Relaxed structures from a DFT study of Be on Ga's site next to F on N's site in GaN (P63mc)

They can include metastable forms and reference structures, such as a clean host or a free molecule. Learned potentials proposed many of the starting structures, and made any amorphous part.

A periodic cell (BeFGa77N77, charge -1), relaxed in r2SCAN:
156
Lattice="11.1433 -2.7573 5.1844 -1.5919 -8.2718 10.3687 6.3676 -5.5145 -10.3687" pbc="T T T"
N 7.968 -6.446 -8.37
Ga 6.372 -7.342 -7.777
N 6.36 -7.358 -5.813
N 9.547 -7.359 -5.805
N 12.717 -7.347 -5.817
N 4.776 -4.587 -5.847
Ga 6.365 -9.194 -5.167
Ga 9.552 -9.196 -5.169
Ga 4.774 -6.424 -5.192
Ga 7.95 -6.426 -5.195
Ga 11.132 -6.435 -5.172
N 6.354 -9.218 -3.21
N 9.534 -9.213 -3.212
N 12.729 -9.189 -3.226
N 15.923 -9.181 -3.228
N 4.773 -6.439 -3.233
N 7.95 -6.445 -3.231
N 11.127 -6.441 -3.217
N 3.186 -3.679 -3.239
N 6.366 -3.683 -3.234
Ga 11.141 -10.116 -2.585
Ga 14.334 -10.094 -2.596
Ga 6.36 -7.373 -2.584
Ga 9.537 -7.369 -2.582
Ga 12.728 -7.351 -2.584
Ga 15.943 -7.324 -2.641
Ga 4.777 -4.603 -2.588
Ga 7.955 -4.607 -2.59
Ga 4.744 -10.122 -2.542
Ga 7.943 -10.14 -2.549
F 5.657 -12.444 -0.96
N 7.925 -10.258 -0.606
N 4.684 -10.146 -0.598
N 11.141 -10.118 -0.633
N 14.322 -10.101 -0.639
N 6.368 -7.416 -0.631
N 9.538 -7.398 -0.627
N 12.725 -7.352 -0.631
N 3.165 -7.337 -0.636
N 4.801 -4.634 -0.635
N 7.971 -4.624 -0.633
N 11.134 -4.607 -0.635
N 3.266 -1.912 -0.648
Ga 7.923 -12.217 0.034
Ga 11.172 -11.955 0.005
Ga 14.339 -11.939 0.003
Be 4.506 -11.791 -0.014
Ga 6.323 -9.297 -0.001
Ga 9.506 -9.261 0.005
Ga 12.726 -9.19 0.004
Ga 4.785 -6.469 0
Ga 7.949 -6.47 0.005
Ga 11.125 -6.449 0.01
Ga 14.328 -6.438 -0.009
Ga 3.208 -3.707 0.007
Ga 6.382 -3.7 0.004
Ga 9.55 -3.678 0.013
Ga 1.806 -0.757 0.032
N 4.756 -11.938 1.792
N 9.557 -14.712 1.956
N 7.97 -11.948 1.998
N 11.139 -11.944 1.959
N 14.317 -11.94 1.955
N 3.163 -9.181 1.961
N 6.363 -9.198 1.955
N 9.546 -9.185 1.959
N 12.727 -9.184 1.957
N 1.587 -6.427 1.959
N 4.777 -6.439 1.956
N 7.96 -6.429 1.959
N 11.145 -6.411 1.966
N 3.193 -3.684 1.964
N 6.375 -3.68 1.959
N 9.562 -3.654 1.97
Ga 6.326 -12.845 2.537
Ga 4.765 -10.145 2.54
Ga 9.55 -12.873 2.604
Ga 12.726 -12.86 2.601
Ga 7.956 -10.115 2.587
Ga 11.135 -10.107 2.596
Ga 14.319 -10.106 2.596
Ga 3.182 -7.352 2.592
Ga 6.37 -7.364 2.586
Ga 9.556 -7.344 2.595
Ga 12.736 -7.344 2.596
Ga 1.592 -4.586 2.594
Ga 4.784 -4.601 2.599
Ga 7.975 -4.587 2.603
Ga 11.154 -4.569 2.63
Ga 3.189 -1.84 2.608
Ga 6.37 -1.838 2.599
N 6.347 -12.859 4.524
N 1.587 -10.108 4.547
N 4.774 -10.112 4.518
N 7.963 -10.093 4.55
N 3.189 -7.349 4.547
N 6.381 -7.339 4.542
N 9.579 -7.31 4.55
N 12.738 -7.339 4.548
N 14.316 -15.526 4.585
N 9.539 -12.87 4.559
N 12.696 -12.845 4.551
N 11.132 -10.095 4.55
N 1.592 -4.595 4.552
N 4.785 -4.592 4.554
N 8.001 -4.559 4.555
N 11.246 -4.485 4.573
Ga 12.713 -14.687 5.19
Ga 4.77 -11.945 5.177
Ga 7.941 -11.944 5.163
Ga 11.119 -11.934 5.19
Ga 14.298 -11.937 5.188
Ga 3.189 -9.196 5.172
Ga 6.361 -9.185 5.166
Ga 9.551 -9.16 5.182
Ga 12.724 -9.175 5.187
Ga 1.599 -6.433 5.172
Ga 4.786 -6.431 5.185
Ga 7.976 -6.403 5.178
Ga 11.18 -6.352 5.182
Ga 6.385 -3.668 5.187
Ga 9.614 -3.583 5.185
N 12.713 -14.696 7.148
N 7.947 -11.954 7.125
N 11.124 -11.942 7.146
N 3.192 -9.199 7.125
N 6.361 -9.186 7.123
N 9.545 -9.18 7.137
N 1.586 -6.453 7.143
N 4.775 -6.435 7.135
N 7.957 -6.42 7.131
N 11.15 -6.421 7.133
Ga -0.059 -7.322 7.588
Ga 9.534 -12.87 7.776
Ga 12.723 -12.862 7.776
Ga 1.61 -10.116 7.787
Ga 4.783 -10.117 7.775
Ga 7.949 -10.114 7.754
Ga 11.137 -10.103 7.773
Ga 3.196 -7.371 7.789
Ga 6.373 -7.35 7.774
Ga 9.554 -7.332 7.758
N 4.815 -10.14 9.727
N 7.953 -10.125 9.702
N 11.138 -10.109 9.733
N 3.281 -7.393 9.721
N 6.399 -7.357 9.727
N 9.557 -7.334 9.706
Ga 9.52 -9.172 10.312
Ga 11.137 -11.96 10.355
Ga 3.227 -9.222 10.364
Ga 6.381 -9.195 10.372
N 9.499 -9.161 12.236
N 11.152 -11.939 12.325
N 6.361 -9.183 12.323
Ga 7.955 -10.078 13.01
